At the r²SCAN level, PbBr2 [Fm-3m, no. 225] shows a density of 6.09 g/cc, an E_compound − E_competing phases of 40 meV/atom and a cohesive energy of the solid of 2.86 eV/atom. In experiments on PbBr2 (Pnma), the density is 6.66 g/cm³ and the cohesive energy is 166.3 kcal/mol.
According to HSE06, Cs2TlAlF6 [Fm-3m, no. 225] has a magnetic moment of 0.0 μ_B/atom.
According to r²SCAN, MgAuF5 [P-1, no. 2] has a magnetic moment of 0.0 μ_B/atom.
According to PBEsol+DMFT at 600 K with a fixed double counting, NiH [Fm-3m, no. 225] (double counting: fixed, kelvin: 600) has a spectral weight on magnetic ions normalised to the total at the poorer edge of the DMFT energy gap, assigned 0 if there is no gap or a broad band sets it of 0.0 %.
At the r2SCAN+U+rVV10 level, KLaFeO3Br [P4/nmm, no. 129] shows a magnetic moment of 0.0 μ_B/atom.
According to r²SCAN, NaCr4VS8 [Cm, no. 8] has a density of 3.48 g/cc and a cohesive energy of the solid of 4.22 eV/atom.
According to HSE06, PbGeTeO6 [P312] has a calculated bandgap energy of 3.7 eV.
According to r²SCAN, Th5C3H4 [Immm] has a bulk modulus K of 114 GPa.